Simulation summary

compound & space group & theory & non-dissociative CO2 adsorption energy with the RPBE functional [eV] \\
\hline
Zr5TcZn4 (0 0 1) surface & P4/mmm & RPBE & -2.80 \\
K2PdAs2 (1 1 0) surface & Cmcm & RPBE & -0.54 \\
Y2AlGe (0 0 1) surface & Amm2 & RPBE & -1.75 \\